[PBEsol+D3(BJ)] germanium nitride (Ge3N4) (No. 176), at 20 GPa: volume per atom = 11.4 Å^3/atom
[PBEsol] Cu2ZnSnO4 (No. 164), +0.75% isotropic strain within the (0001) plane: spin polarisation of the electronic states near the Fermi level = -43.31 %, maximum local spin moment = 0.169 μB, energy relative to the unstrained structure = 0.513 meV per atom, average in-plane stress (σ_xx + σ_yy)/2 (tensile > 0) = 0.997 GPa